tetragonal InSbTe<sub>2</sub> (space group No. 123), Pb<sub>Sb</sub> defect, 1 out of 8
functional: r²SCAN
computed gap between filled and empty levels: 0.000 eV

AgCuIn2Se2Te2 (space group C2), Bi substituting for Te, 1 in 8
functional: LDA
computed gap between filled and empty levels: 0.000 eV

triclinic In<sub>5</sub>AlAs<sub>4</sub>Sb<sub>2</sub> (space group No. 1), Bi<sub>Sb</sub> defect (next to 1 Al and 3 In), 1 out of 4
functional: r²SCAN
computed gap between filled and empty levels: 0.000 eV

orthorhombic LaPSe (space group No. 62)
functional: r²SCAN
computed gap between filled and empty levels: 0.098 eV

perovskite YVO<sub>3</sub> (space group No. 62), As<sub>O</sub> defect (4-fold site), 1 out of 24
functional: r²SCAN
computed gap between filled and empty levels: 0.088 eV

hexagonal Ba<sub>3</sub>Sr<sub>3</sub>As<sub>4</sub>P<sub>2</sub> (space group No. 189), neutral Cu<sub>i</sub> defect, 36-atom supercell
functional: optB88-vdW
computed gap between filled and empty levels: 0.000 eV

wollastonite-type CaGeO<sub>3</sub>, Cd<sub>Ge</sub> defect (site 2 of 3), 1 out of 6
functional: r2SCAN0
computed gap between filled and empty levels: 3.564 eV
net spin moment of the cell: 2 μB
largest spin moment on one atom: 0.892 μB

monoclinic Pb<sub>4</sub>Sn<sub>2</sub>S<sub>5</sub>Se (space group No. 6)
functional: rVV10
computed gap between filled and empty levels: 0.057 eV